DFT results

With a learned potential, which relaxed it where DFT didn't, we obtain for hexagonal ScBC in P6̄m2, hexagonal a volume after relaxation with a machine-learning potential only of 8.81 Å^3/atom, a formation energy (MLIP relaxation, no DFT) of -0.673 eV/atom and a distance to the convex hull for the structure optimised solely with a machine-learnt potential of 15 meV per atom. With a learned potential, which relaxed it where DFT didn't, we obtain for hexagonal ZrCuP in P6₃/mmc, hexagonal a volume after relaxation with a machine-learning potential only of 14.98 Å^3/atom, a formation energy (MLIP relaxation, no DFT) of -0.879 eV/atom and a distance to the convex hull for the structure optimised solely with a machine-learnt potential of 140 meV per atom. With a learned potential, which relaxed it where DFT didn't, we obtain for orthorhombic LuNiCd₄ in Cmcm, orthorhombic a volume after relaxation with a machine-learning potential only of 20.16 Å^3/atom, a formation energy (MLIP relaxation, no DFT) of -0.190 eV/atom and a distance to the convex hull for the structure optimised solely with a machine-learnt potential of 40 meV per atom. With a learned potential, which relaxed it where DFT didn't, we obtain for trigonal Ni₂BeSi₂ in P3̄m1, trigonal a volume after relaxation with a machine-learning potential only of 11.22 Å^3/atom, a formation energy (MLIP relaxation, no DFT) of -0.445 eV/atom and a distance to the convex hull for the structure optimised solely with a machine-learnt potential of -31 meV per atom.